DFT results

2H-TaSe$_{2}$, As$_\text{Ta}$, 1-in-8 replacement | HSE06+D3(BJ) | mean density of states in a window of roughly ±0.4 eV centred on E$_{F}$ 0.413 states/eV per atom
ordered LaAs$_{0.5}$Sb$_{0.5}$ (space group R$\bar{3}$m), Se$_\text{As}$, 1-in-7 replacement | MS-B86bl (remark: doubtful: the average over energy may be far from the value at the Fermi level itself, and can even change the other way) | mean density of states in a window of roughly ±0.4 eV centred on E$_{F}$ 0.169 states/eV per atom
K2HfNbO6 (space group Fm-3m, No. 225), Cs at the K position, 1 in 8 | r²SCAN | mean density of states in a window of roughly ±0.4 eV centred on E$_{F}$ 0.522 states/eV per atom
Nb$_{2}$Mo$_{3}$Se$_{10}$, W$_\text{Nb}$ (site 2 of 2) in a sheet, 1-in-4 replacement | r²SCAN | mean density of states in a window of roughly ±0.4 eV centred on E$_{F}$ 0.314 states/eV per atom
Sc3HfCu2 (space group P4/mmm) | N12 | mean density of states in a window of roughly ±0.4 eV centred on E$_{F}$ 1.094 states/eV per atom
ScTi$_{3}$Co$_{8}$ (space group R3m) | r²SCAN (remark: doubtful: a missing or small moment may come from starting with too little spin, or none) | mean density of states in a window of roughly ±0.4 eV centred on E$_{F}$ 1.275 states/eV per atom
La$_{3}$Y$_{2}$Sn$_{3}$ (space group P6$_{3}$/mcm) | r²SCAN | mean density of states in a window of roughly ±0.4 eV centred on E$_{F}$ 0.856 states/eV per atom
Zr$_{2}$Rh$_{3}$Si (space group R$\bar{3}$m), Sn$_\text{Si}$, 1-in-4 replacement | r²SCAN+SOC | mean density of states in a window of roughly ±0.4 eV centred on E$_{F}$ 0.619 states/eV per atom
Ba$_{10}$Bi$_{4}$O$_{3}$ (space group I4/mmm), Si$_\text{Bi}$ (9-fold site), 1-in-8 replacement | GGA-PBEsol | mean density of states in a window of roughly ±0.4 eV centred on E$_{F}$ 0.427 states/eV per atom
FeNi$_{2}$GeO$_{6}$ (space group R3) | MS-B86bl | mean density of states in a window of roughly ±0.4 eV centred on E$_{F}$ 0.263 states/eV per atom | spin polarization ratio near the Fermi energy 80.30 % | maximum spin magnetic moment on a single atom 4.081 Bohr magnetons
Ru$_{3}$CoNi$_{2}$Al$_{6}$ (space group I4/mmm), neutral V$_\text{Ni}$, periodic cell with 24 atoms | LDA | mean density of states in a window of roughly ±0.4 eV centred on E$_{F}$ 0.312 states/eV per atom
Nb$_{3}$WSi$_{2}$C$_{6}$ (space group P3m1), Sn$_\text{Si}$ (site 1 of 2), 1-in-6 replacement | vdW-DF3-opt2 | mean density of states in a window of roughly ±0.4 eV centred on E$_{F}$ 0.436 states/eV per atom
PdNi$_{7}$ (space group Fm$\bar{3}$m), Au$_\text{Pd}$, 1-in-4 replacement | optPBE-vdW | mean density of states in a window of roughly ±0.4 eV centred on E$_{F}$ 1.519 states/eV per atom | maximum spin magnetic moment on a single atom 0.672 Bohr magnetons
MgYAgCu (space group F$\bar{4}$3m), neutral V$_\text{Ag}$, periodic cell with 32 atoms | OFR2 | mean density of states in a window of roughly ±0.4 eV centred on E$_{F}$ 0.669 states/eV per atom
In$_{2}$GeGa$_{2}$Te$_{5}$ (space group Cm), Pb$_\text{Ga}$ (site 2 of 2), 1-in-6 replacement | GGA-PBEsol | mean density of states in a window of roughly ±0.4 eV centred on E$_{F}$ 0.380 states/eV per atom
Y$_{4}$BiAs$_{2}$Se (space group P2/m), neutral V$_\text{As}$ (site 1 of 2), periodic cell with 32 atoms | GGA-PBEsol | mean density of states in a window of roughly ±0.4 eV centred on E$_{F}$ 0.331 states/eV per atom
V2CoAl (space group I4/mmm), neutral Al vacancy, 32-atom cell | r²SCAN | mean density of states in a window of roughly ±0.4 eV centred on E$_{F}$ 0.765 states/eV per atom | spin polarization ratio near the Fermi energy 1.67 % | net spin magnetic moment per cell 4.78 Bohr magnetons | maximum spin magnetic moment on a single atom 0.892 Bohr magnetons
Ni$_{7}$Al$_{3}$ (space group C2/m), neutral Al$_\text{Ni}$ (site 2 of 4), periodic cell with 30 atoms | r²SCAN+rVV10 | mean density of states in a window of roughly ±0.4 eV centred on E$_{F}$ 0.618 states/eV per atom
CaMg$_{8}$ (space group I4/mmm) | GGA-PBEsol | mean density of states in a window of roughly ±0.4 eV centred on E$_{F}$ 0.490 states/eV per atom
TiMo$_{5}$IrAg (space group Pmm2), Cd$_\text{Ag}$, 1-in-4 replacement | LDA | mean density of states in a window of roughly ±0.4 eV centred on E$_{F}$ 1.003 states/eV per atom
MoPt$_{6}$Pd (space group P4/mmm) | rev-vdW-DF2 | mean density of states in a window of roughly ±0.4 eV centred on E$_{F}$ 0.987 states/eV per atom
HfZrIr4Zn2 (space group P4/mmm), neutral Hf-on-Zr antisite, 32-atom cell | r²SCAN+SOC (remark: doubtful) | mean density of states in a window of roughly ±0.4 eV centred on E$_{F}$ 0.174 states/eV per atom
L10 NiPt, As$_\text{Ni}$, 6.25% As doping | GGA-PBEsol | mean density of states in a window of roughly ±0.4 eV centred on E$_{F}$ 1.447 states/eV per atom | spin polarization ratio near the Fermi energy -35.62 % | net spin magnetic moment per cell 14.67 Bohr magnetons | maximum spin magnetic moment on a single atom 0.720 Bohr magnetons
Ta3V5Mo4Os4 (space group P-43m) | LDA (VWN) | mean density of states in a window of roughly ±0.4 eV centred on E$_{F}$ 0.553 states/eV per atom
Ta$_{5}$Rh (space group P4/mmm), Sn$_\text{Ta}$ (site 2 of 3), 1-in-20 replacement | AM05 | mean density of states in a window of roughly ±0.4 eV centred on E$_{F}$ 0.803 states/eV per atom
Ag$_{5}$ZnIn (space group P4/mmm), Si$_\text{In}$, 1-in-4 replacement | r²SCAN | mean density of states in a window of roughly ±0.4 eV centred on E$_{F}$ 0.320 states/eV per atom
Zr2Pd9Ag (space group P4/mmm), Ni substituting for Pd (site 3 of 4), 1 in 18 | GGA-PBEsol | mean density of states in a window of roughly ±0.4 eV centred on E$_{F}$ 0.650 states/eV per atom
Zr$_{2}$WTiTe$_{8}$ (space group C2/m) | optB86b-vdW | mean density of states in a window of roughly ±0.4 eV centred on E$_{F}$ 0.596 states/eV per atom
HfFePd6 (space group P4/mmm), neutral Pd-on-Hf antisite, 32-atom cell | LDA | mean density of states in a window of roughly ±0.4 eV centred on E$_{F}$ 0.847 states/eV per atom | spin polarization ratio near the Fermi energy -20.25 % | net spin magnetic moment per cell 16.18 Bohr magnetons | maximum spin magnetic moment on a single atom 3.270 Bohr magnetons
ZrSnS$_{3}$Se (space group P1), W$_\text{Sn}$ (5-fold site), 1-in-4 replacement | rVV10 | mean density of states in a window of roughly ±0.4 eV centred on E$_{F}$ 0.167 states/eV per atom
TiWMn$_{4}$ (space group F$\bar{4}$3m), neutral H$_\text{i}$, periodic cell with 24 atoms | LDA | mean density of states in a window of roughly ±0.4 eV centred on E$_{F}$ 1.382 states/eV per atom
IrO$_{3}$ (space group R$\bar{3}$c) | r²SCAN | mean density of states in a window of roughly ±0.4 eV centred on E$_{F}$ 0.523 states/eV per atom